Within r²SCAN+U shifted to the HSE06 gap, PbMnCr2O8 in #12 is found to have a theoretical onset energy in excess of the band gap Eg of 0.10 eV, a threshold energy for direct absorption of 10 per micrometer of 2.56 eV, an α_direct at λ = 589 nm of 0.00 per μm and a η_max of an ideal 0.5 μm thick solar cell (direct transitions only) of 15.8 %. Within r²SCAN+rVV10 shifted to the HSE06 gap, In2Se5 in Cc is found to have a theoretical onset energy in excess of the band gap Eg of 0.16 eV, a threshold energy for direct absorption of 10 per micrometer of 2.75 eV, an α_direct at λ = 589 nm of 1.4 per μm and a η_max of an ideal 0.5 μm thick solar cell (direct transitions only) of 19.6 %. Within r²SCAN+rVV10 shifted to the HSE06 gap, Cs3Tm3PuS8 in #166 (remark: 4f levels left out) is found to have a theoretical onset energy in excess of the band gap Eg of 0.20 eV, a threshold energy for direct absorption of 10 per micrometer of 3.99 eV, an α_direct at λ = 589 nm of 0.28 per μm and a η_max of an ideal 0.5 μm thick solar cell (direct transitions only) of 17.4 %. BiS2 in P21 was studied in r²SCAN shifted to the HSE06 gap with spin–orbit coupling, where its theoretical onset energy in excess of the band gap Eg equals 0.15 eV, its threshold energy for direct absorption of 10 per micrometer equals 1.59 eV, its α_direct at λ = 589 nm equals 22 per μm and its η_max of an ideal 0.5 μm thick solar cell (direct transitions only) equals 27.9 %. Ag4NiF6 in #128 was studied in r²SCAN+U shifted to the HSE06 gap, where its theoretical onset energy in excess of the band gap Eg equals 0.91 eV, its threshold energy for direct absorption of 10 per micrometer equals 4.89 eV, its α_direct at λ = 589 nm equals 0.00 per μm and its η_max of an ideal 0.5 μm thick solar cell (direct transitions only) equals 1.7 %. AgInAl4Se8 in #5 was studied in r²SCAN+rVV10 shifted to the HSE06 gap, where its theoretical onset energy in excess of the band gap Eg equals 0.62 eV, its threshold energy for direct absorption of 10 per micrometer equals 3.57 eV, its α_direct at λ = 589 nm equals 0.51 per μm and its η_max of an ideal 0.5 μm thick solar cell (direct transitions only) equals 14.6 %. Within r²SCAN+rVV10 shifted to the HSE06 gap, PaOBr in C2/m is found to have a theoretical onset energy in excess of the band gap Eg of 0.00 eV, a threshold energy for direct absorption of 10 per micrometer of 1.09 eV, an α_direct at λ = 589 nm of 40 per μm and a η_max of an ideal 0.5 μm thick solar cell (direct transitions only) of 31.9 %. Within r²SCAN+rVV10 shifted to the HSE06 gap, AgIn3Se5 in #1 is found to have a theoretical onset energy in excess of the band gap Eg of 0.08 eV, a threshold energy for direct absorption of 10 per micrometer of 2.65 eV, an α_direct at λ = 589 nm of 5.9 per μm and a η_max of an ideal 0.5 μm thick solar cell (direct transitions only) of 30.4 %. Within r²SCAN shifted to the HSE06 gap, CaPdO3 in #74 is found to have a theoretical onset energy in excess of the band gap Eg of 0.61 eV, a threshold energy for direct absorption of 10 per micrometer of 2.11 eV, an α_direct at λ = 589 nm of 9.8 per μm and a η_max of an ideal 0.5 μm thick solar cell (direct transitions only) of 16.1 %. Within r²SCAN shifted to the HSE06 gap, NaLi2RuH5 in #71 is found to have a theoretical onset energy in excess of the band gap Eg of 0.68 eV, a threshold energy for direct absorption of 10 per micrometer of 5.96 eV, an α_direct at λ = 589 nm of 0.00 per μm and a η_max of an ideal 0.5 μm thick solar cell (direct transitions only) of 2.3 %. Within r²SCAN shifted to the HSE06 gap, Ag2IrCl2F4 in #2 is found to have a theoretical onset energy in excess of the band gap Eg of 0.13 eV, a threshold energy for direct absorption of 10 per micrometer of 4.83 eV, an α_direct at λ = 589 nm of 3.4 per μm and a η_max of an ideal 0.5 μm thick solar cell (direct transitions only) of 22.9 %. Within r²SCAN shifted to the HSE06 gap, CaGeS2 in Pmc21 is found to have a theoretical onset energy in excess of the band gap Eg of 0.06 eV, a threshold energy for direct absorption of 10 per micrometer of 1.78 eV, an α_direct at λ = 589 nm of 13 per μm and a η_max of an ideal 0.5 μm thick solar cell (direct transitions only) of 29.8 %.